| compound | space group | system | functional | result |
|---|---|---|---|---|
| Hf1 O8 Ti1 Zr2 | #38 | - | DFT-PBE | lattice constant a 3.569 Å; lattice constant b 7.112 Å; lattice constant c 10.55 Å; density 6.654 g/cm³; mean distance to the nearest neighbour 2.008 Å |
| Zn2SSe | Cm | +0.5% biaxial strain in the (100) plane | DFT-PBEsol | lattice constant a 12.84 Å; lattice constant b 3.904 Å; lattice constant c 6.763 Å; density 4.812 g/cm³; mean distance to the nearest neighbour 2.354 Å; shortest distance from Zn to its first shell of neighbours 2.322 Å |
| ordered In0.5Ga1.5O3 | #146 | uniaxial strain ∥ [0001]: -1.2% | DFT-PBE | lattice constant a 5.203 Å; lattice constant c 13.71 Å; density 6.506 g/cm³; mean distance to the nearest neighbour 1.973 Å; shortest distance from In to its first shell of neighbours 2.108 Å; longest distance from In to its first shell of neighbours 2.285 Å |
| Ag2Cu2Al | I4mm | -2.4% biaxial strain in the (001) plane | DFT-PBEsol | lattice constant a 2.909 Å; lattice constant c 16.62 Å; density 8.732 g/cm³; mean distance to the nearest neighbour 2.568 Å; shortest distance from Ag to its first shell of neighbours 2.656 Å; longest distance from Ag to its first shell of neighbours 3.245 Å |